According to r2SCAN ΔSCF on HSE06 geometries, a Si atom (bonded to 3 O at 1.61 to 1.64 Å and 1 Si at 2.40 Å; 1.2 Å from the defect's centre; 3.3 Å into the amorphous SiO2 from the interface) at an O vacancy (charge 0; 2.7 Å into the amorphous SiO2 from the interface) in a stack of atomistic model 3 of SiO2 on the (001) surface of silicon (remark: atoms' shifts narrowly missed their lab check; one small model of the interface; the frozen core made Si's shifts 12% too large in test molecules) has a defect-induced shift in the Si 2p binding energy of the same atom of -0.77 eV.

At the r2SCAN ΔSCF on HSE06 geometries level, a Si atom (bonded to 3 O at 1.67 to 1.78 Å and 2 C at 1.95 to 2.09 Å; bonded to the added C; 1.2 Å into the amorphous SiO2 from the interface at the C face (000-1) of 4H-SiC) at interstitial C (charge -1; spin moment 1 μB; 0.4 Å into the amorphous SiO2 from the interface at the C face (000-1) of 4H-SiC) in a stack of SiO2/4H-SiC (polar faces, model 3) (remark: atoms' shifts narrowly missed their lab check; one small model of the interface; the mean of any spin-split line; a lower structure may be missing; the frozen core made Si's shifts 12% too large in test molecules; includes this model's interface dipole; not converged with the cell's size) shows a Si 2p core-level shift relative to the mean binding energy inside defect-free 4H-SiC of 0.78 eV.

At the r2SCAN ΔSCF level, the (Na_{i} + Ge_{Si}) complex in Si (charge +1, atom: Si with 3 Si at 2.35 to 2.43 Å, 1 Ge at 2.48 Å and 1 Na at 2.79 Å, 2.5 Å from the defect) (remark: such values missed their lab check; one k-point can split like atoms by about 0.3 eV; the frozen core may make Si's shifts 10 to 20% too large) shows a ΔBE(Si 2p) vs. defect-free bulk of 0.40 eV, an initial-state component of the silicon 2p XPS chemical shift, referenced to the defect-free host of 0.47 eV and a final-state contribution to the Si 2p core-level shift relative to the perfect crystal of -0.07 eV.